Computed values

We ran TASK on oxygen vacancy near the Al₂SiO₅/GaN(0001) interface (interface 2 between GaN (N face, (000-1)) and amorphous Al₂SiO₅, 4.8 Å into the Al₂SiO₅, 3 Al nearest neighbours) (remark: one site in one model; shallow levels aren't counted; includes a wider rearrangement of the stack; a lower structure may be missing) and found that its stable charge across the gap of GaN is 2 e.
When an O vacancy plus F close to the interface between HfO₂ and the (0001) face of GaN (GaN(0001)/a-HfO₂, Ga face, interface 1, distance 0.8 Å into a-HfO₂) is calculated with r²SCAN (remark: one site in one model; shallow levels aren't counted; includes a wider rearrangement of the stack), the stable charge across the gap of GaN is 1 e.